DFT results

1. pyrite-type PtSb2, -0.75% biaxial strain in the (001) plane: PBEsol DOS within ~0.4 eV of E_F 0.170 states/eV per atom, E(ε) − E(0) 2.117 meV per atom, average in-plane stress (tensile positive) -2.067 GPa
2. C1 Si6 Sn1 (space group Cm): HISS DOS within ~0.4 eV of E_F 0.054 states/eV per atom
3. Ni3 Sn1 (space group I4/mmm): LDA DOS within ~0.4 eV of E_F 0.944 states/eV per atom
4. SnMo3S5Te3 (space group P3m1): rVV10 (remark: doubtful) DOS within ~0.4 eV of E_F 0.253 states/eV per atom
5. Ni3PdSi8 (space group Pm-3m): r2SCAN+rVV10 DOS within ~0.4 eV of E_F 0.260 states/eV per atom
6. NiSi2 (space group Fm-3m): r2SCAN DOS within ~0.4 eV of E_F 0.267 states/eV per atom
7. Al1 Fe1 Mn2 (space group P4/mmm): LDA DOS within ~0.4 eV of E_F 1.156 states/eV per atom, spin polarization near the Fermi level -0.11 %, maximum spin magnetic moment on a single atom 1.726 Bohr magnetons
8. Mo2 Si8 W1 Zr1 (space group P4/mmm): r2SCAN+SOC DOS within ~0.4 eV of E_F 0.195 states/eV per atom
9. Ag3 Cu3 La4 Pt2 (space group Fmm2): PBEsol DOS within ~0.4 eV of E_F 0.650 states/eV per atom, highest zone-center phonon frequency of the computed cell 205.7 cm^-1
10. BaSrIn2N2 (space group Imma): WC DOS within ~0.4 eV of E_F 0.221 states/eV per atom
11. antiperovskite Cr3PtN: HISS DOS within ~0.4 eV of E_F 0.263 states/eV per atom, highest zone-center phonon frequency of the computed cell 756.1 cm^-1
12. Sr8RuIr3 (space group Pm-3m): PBEsol DOS within ~0.4 eV of E_F 0.724 states/eV per atom